{"compound": "NbW2AlC2", "space_group": "P63/mmc", "method": "PBEsol", "formation energy [eV/atom]": -0.25}
{"compound": "Sc6InBAl4N12", "space_group": "Cm", "method": "PET-OMAD-S+D3(BJ) (machine-learned potential)", "formation energy [eV/atom]": -1.41}
{"compound": "BaMgO2", "space_group": "P4/mmm", "method": "OFR2", "formation energy [eV/atom]": -2.09}
{"compound": "Sn4SSe2Te", "space_group": "I-4m2", "method": "PBEsol", "formation energy [eV/atom]": -0.37}